Simulation summary

formula  case  functional  remark  ΔE_ads for the molecularly adsorbed state (negative = stable) [eV]
bare Mo(110)  MoCl5 adsorbed on a full inhibitor layer of hexanethiol (bound by HexSH → C6H13S* + ½ H2; 5.9 per nm²), 1.54 nm² cell  rev-vdW-DF2//r2SCAN+rVV10  not checked against measurements; the adsorbed precursor is ionized, so this holds only at about one per cell  -1.15
bare Ru(0001)  tris(acetylacetonato)ruthenium adsorbed on a full inhibitor layer of acetic acid (bound by AcOH → C2H3O2* + ½ H2; 7.6 per nm²), less one molecule per cell,, 1.57 nm² cell  optB88-vdW//r2SCAN+rVV10  not checked against measurements  -1.38
pristine (100) surface of TiN  tricarbonyl(trimethylenemethane)ruthenium adsorbed on a full inhibitor layer of pentanenitrile (bound by BuCN → C5H8N* + ½ H2; 2.8 per nm²), 1.78 nm² of surface per supercell  r2SCAN+rVV10  not checked against measurements; its electronic state is in doubt  -0.88
a-Si3N4 with 4.3 NH2/nm² and 4.3 NH/nm²  bis(ethylcyclopentadienyl)ruthenium adsorbed on a full inhibitor layer of phenol (bound by phenol → C6H5O* + H*; 1.7 per nm²), less one molecule per cell,, 1.16 nm² of surface per supercell  HSE06-D3(BJ)//r2SCAN+rVV10  not checked against measurements; one patch of a glass that a learned potential made; the slab has a lower form  -1.36
clean (111) facet of Cu  dimethylbis(methylcyclopentadienyl)hafnium adsorbed on a full inhibitor layer of butanethiol (bound by BuSH → C4H9S* + ½ H2; 6.1 per nm²), less one molecule per cell,, 1.48 nm² of surface per supercell  rev-vdW-DF2//r2SCAN+rVV10  not checked against measurements  -0.55
clean (111) facet of Rh  MoOCl4 adsorbed, 0.99 nm² of surface per supercell  RPBE//r2SCAN+rVV10  not checked against measurements; a lower, reacted state exists; its electronic state is in doubt; r2SCAN+rVV10's magnetism here may be an artefact  -1.08
4H-SiC(0001), with one H on each top Si atom  (cyclopentadienyl)tris(dimethylamido)hafnium adsorbed, 0.98 nm² cell  r2SCAN+rVV10  not checked against measurements; on the hexagonally stacked one of this polytype's two terraces  -0.60
OH-terminated amorphous HfO2 (6.7 OH nm⁻²)  MoO2Cl2 adsorbed on a full inhibitor layer of 3-hexyne (bound by hexyne + H* → C6H11*; 2.5 per nm²), less one molecule per cell,, 1.19 nm² of surface per supercell  HSE06-D3(BJ)//r2SCAN+rVV10  not checked against measurements; includes a rearrangement of the surface; one patch of a glass that a learned potential made  -1.03
bare W(110)  bis(ethylcyclopentadienyl)ruthenium adsorbed on a full inhibitor layer of butanethiol (bound by BuSH → C4H9S* + ½ H2; 6.1 per nm²), less one molecule per cell,, 1.48 nm² cell  optB88-vdW//r2SCAN+rVV10  not checked against measurements; the reference layer relaxed to a lower form  -0.79
pristine (110) surface of NiAl  tetrakis(dimethylamido)hafnium adsorbed on a full inhibitor layer of butanethiol (bound by BuSH → C4H9S* + ½ H2; 6.5 per nm²), 0.92 nm² of surface per supercell  r2SCAN+rVV10  not checked against measurements; crowded by its periodic images  -0.62
wurtzite CoO(0001) with 5.7 bridging OH per nm² (a model of cobalt's native oxide)  bis(ethylcyclopentadienyl)ruthenium adsorbed on a full inhibitor layer of (dimethylamino)trimethylsilane (bound by SiMe3(NMe2) + H* → SiC3H9* + C2H7N; 2.8 per nm²), 1.40 nm² cell  rev-vdW-DF2//r2SCAN+rVV10  not checked against measurements; this method nearly closes the oxide's gap  -0.55
GaN(0001) with every outermost Ga atom capped, 75% by OH and 25% by H2O  bis(ethylcyclopentadienyl)ruthenium adsorbed, 1.05 nm² of surface per supercell  HSE06-D3(BJ)//r2SCAN+rVV10  not checked against measurements; the polar slab has an unscreened field; the slab has a lower form  -0.85
amorphous WO3 with 4.1 OH per nm² (a model of tungsten's native oxide), carrying the product of Mo(C6H6)2 → Mo(C6H6)* + C6H6  H2 adsorbed, 1.46 nm² of surface per supercell  HSE06-D3(BJ)//r2SCAN+rVV10  not checked against measurements; one patch of a glass that a learned potential made; the precursor's own reaction is doubtful  -0.12
Co(0001) at full monolayer H* coverage on fcc sites  MoF6 adsorbed, 0.84 nm² of surface per supercell  rev-vdW-DF2//r2SCAN+rVV10  not checked against measurements; crowded by its periodic images; the adsorbed molecule is an ion  -0.49
OH-terminated amorphous SiO2 (4.1 OH nm⁻²)  H2O adsorbed on a full inhibitor layer of butyltrihydroxysilane (bound by Si(nBu)(OH)3 + H* → SiC4H11O2* + H2O; 2.8 per nm²), 1.45 nm² of surface per supercell  optB88-vdW//r2SCAN+rVV10  r2SCAN+rVV10 missed its lab check on layers' densities and losses; one patch of a glass that a learned potential made; the slab has a lower form  -0.89
pristine cubic TaN(100), distorted  MoCl5 adsorbed on a full inhibitor layer of butylphosphonic acid (bound by BuPO3H2 → PC4H10O3* + ½ H2; 5.2 per nm²), 1.54 nm² of surface per supercell  optB88-vdW//r2SCAN+rVV10  not checked against measurements; its electronic state is in doubt; the adsorbed precursor is ionized, so this holds only at about one per cell; the ideal slab's distortion is peculiar to this cell  -2.00